| Crystal | Symmetry | Theory | Result |
|---|---|---|---|
| Gd5Ru2 | C2/c | r²SCAN | formation energy -0.3 eV/atom |
| WRuIr<sub>2</sub> | Ama2 | r²SCAN | colour CIELAB (L*) 82; colour CIELAB (a*) -1; colour CIELAB (b*) -2; colour CIELAB (C*) 2 |
| CsCdAsCl<sub>6</sub> | P312 | r²SCAN+rVV10 shifted to the HSE06 gap | onset of direct absorption at 1 per μm 4.56 eV; theoretical onset above band gap 0.07 eV; onset of direct absorption at 10 per μm 4.58 eV; direct absorption at 589 nm 0.00 per μm; efficiency of an ideal solar cell 0.5 μm thick by direct absorption 0.0 % |
| CsGdNiO<sub>3</sub> | Cmcm | r²SCAN+U | volume 18 Å³/atom |
| Ba<sub>3</sub>ThSe<sub>5</sub>S<sub>2</sub> | Imm2 | r²SCAN+rVV10 shifted to the HSE06 gap | theoretical onset above band gap 0.26 eV; onset of direct absorption at 10 per μm 3.71 eV; direct absorption at 589 nm 0.00 per μm; efficiency of an ideal solar cell 0.5 μm thick by direct absorption 7.4 % |
| MgPd<sub>2</sub>In | Fm-3m | r²SCAN | theoretical band gap 0.0 eV |
| RbPbGaF<sub>6</sub> | P312 | HSE | theoretical least direct gap 6.10 eV; theoretical band gap with spin-orbit coupling 5.46 eV; theoretical least direct gap with spin-orbit coupling 5.74 eV |
| Ba2Au6Ge | P-3m1 | r²SCAN | field gradient Vzz (Ba) -3.86 ×10²¹ V/m²; field gradient's asymmetry (Ba) 0.00; quadrupole coupling size (Ba) 22.0 MHz; highest NQR line (Ba) 11.0 MHz; field gradient Vzz (Ge) 3.35 ×10²¹ V/m²; field gradient's asymmetry (Ge) 0.00 |
| CuAlP<sub>2</sub>S<sub>6</sub> | R3 | r²SCAN+rVV10 | electron effective mass 0.36 m_e |
| C13H18N2O4 | Cc | r²SCAN+rVV10 | energy above hull 116 meV/atom; cohesive energy 4.76 eV/atom; density 1.36 g/cm³ |
| LiBa<sub>2</sub>GaSe<sub>4</sub> | P2<sub>1</sub>/m | HSE | theoretical least direct gap 2.82 eV; theoretical band gap with spin-orbit coupling 2.55 eV |
| Na<sub>2</sub>LiCeI<sub>6</sub> | R3 | r²SCAN+U | electron density of states mass 24 m_e; effective density of conduction states at 300 K 3e+21 per cm³; distance to the next conduction band of its spin 0.00 eV; distance to the conduction bottom of the other spin 0.88 eV; hole density of states mass 22 m_e; effective density of valence states at 300 K 2.5e+21 per cm³ |
| TiPd<sub>2</sub>Pt<sub>3</sub> | Cmmm | r²SCAN | interband ε2 (3 eV) 22; interband ε2 (5 eV) 5.5 |
| Y<sub>6</sub>CoCl<sub>10</sub> | P-1 | r²SCAN+rVV10 | energy above hull 0.0 meV/atom; cohesive energy 4.79 eV/atom; density 3.47 g/cm³ |
| CaY2Sc | P4/mmm | r²SCAN | width of hyperbolic range 0.00 eV; mean interband ε2 from 800 to 2500 nm 34 |
| BiRhS<sub>2</sub> | P3m1 | r²SCAN+rVV10 | mean Bader charge (Bi) 0.47 e; mean Bader charge (Rh) 0.62 e; mean Bader charge (S) -0.54 e |
| ZnIn<sub>2</sub>SnAs<sub>4</sub> | I-42m | r²SCAN+rVV10 shifted to the HSE06 gap | theoretical onset above band gap 0.07 eV; onset of direct absorption at 10 per μm 1.97 eV; direct absorption at 589 nm 13 per μm; efficiency of an ideal solar cell 0.5 μm thick by direct absorption 16.2 % |
| ScZr<sub>2</sub>Zn<sub>5</sub> | I4/mmm | r²SCAN | quadrupole coupling size (Zr) 11.6 MHz; highest NQR line (Zr) 3.49 MHz |
| Co<sub>3</sub>Ir | P-6m2 | r²SCAN | interband ε2 (3 eV) 17; interband ε2 (5 eV) 5.7 |
| Sb<sub>2</sub>O(SO<sub>4</sub>)(TeO<sub>3</sub>) | P-1 | r²SCAN | electrons per atom (filled shells, Sb 5s) 1.6; band centre from the valence band top (filled shells, Sb 5s) -5.81 eV; electrons per atom (filled shells, Sb 5p) 1.5; band centre from the valence band top (filled shells, Sb 5p) -3.66 eV; electrons per atom (filled shells, Te 5s) 1.4; band centre from the valence band top (filled shells, Te 5s) -8.31 eV |
| LaBi<sub>2</sub> | Cmmm | r²SCAN+rVV10 | density 9.68 g/cm³ |
| Pd<sub>7</sub>Bi<sub>2</sub>Te<sub>2</sub> | C2/m | r²SCAN | formation energy -0.3 eV/atom |
| Ni3Sb2Se2 | C2/m | r²SCAN | absorption of a small sphere in water (400 to 700 nm) 17 μm²/μm³; absorption of a small sphere in water (700 to 1350 nm) 5.1 μm²/μm³ |
| Mg7Pd2Zn2 | C2/m | r²SCAN | plasma frequency 5.88 eV; rms Fermi velocity 9.36 ×10⁵ m/s; resistivity times mean free path 14.0 ×10⁻¹⁶ Ω m²; lowest plasma frequency 5.30 eV; highest plasma frequency 6.15 eV; resistivity times mean free path along best axis 12.7 ×10⁻¹⁶ Ω m² |